DFT results

Hg3Zn2S5 (space group Cm)
functional: HSE06
calculated energy band gap: 1.3 eV

Cu2CdPbS3Te (space group Cm, No. 8)
functional: PBEsol
bulk modulus: 62 GPa

C3H7NO2 (space group P-1, No. 2)
functional: HSE06+BSE
binding energy of the first direct exciton: 3.415 eV
lowest bright exciton energy: 5.547 eV
RI at 589 nm (incl. excitons): 1.594

HgI (mercury(I) iodide) (space group I4/mmm, No. 139), -3% biaxial strain in the (001) plane
functional: HSE06+D3
strain along the (001) plane normal: 0.547 %

Zr2IrNi3Si4 (space group P-4m2), +1% biaxial strain in the (001) plane
functional: MN15-L
density of states within about 0.2 eV of the Fermi energy: 0.362 states/eV per atom

CdZn4S2Se3 (space group R3m, No. 160), -2.4% biaxial strain in the (0001) plane
functional: HSE06
cell parameter a: 3.917 Å
c lattice constant: 50.12 Å
crystallographic density D_x: 5.050 g/cm³
mean nearest-neighbour (NN) spacing: 2.395 Å
shortest Zn nearest-neighbour distance: 2.331 Å
maximum first-shell bond length around zinc: 2.460 Å

C8H9NSe (space group P-1, No. 2)
functional: HSE06+D3
calculated energy band gap: 3.1 eV

GeSc2Te4 (space group R3m, No. 160)
functional: LDA
density of states within about 0.2 eV of the Fermi energy: 0.225 states/eV per atom

TaMo3 (space group Immm, No. 71)
functional: BEEF-vdW
density of states within about 0.2 eV of the Fermi energy: 0.472 states/eV per atom

Cu2AlGaSe4 (space group I-4, No. 82)
functional: r²SCAN0
calculated energy band gap: 2.7 eV
experimental value: CuAl0.5Ga0.5Se2 (alloy): band gap 2.21 eV (single crystal, 10 K, from A exciton series, wavelength-modulated reflectivity)

YHf4Ni5 (space group P4/mmm, No. 123)
functional: r2SCAN
mean atomic volume: 16 A^3/atom

AsFI2 (space group Cm, No. 8)
functional: HSE06+D3(BJ)
calculated energy band gap: 3.1 eV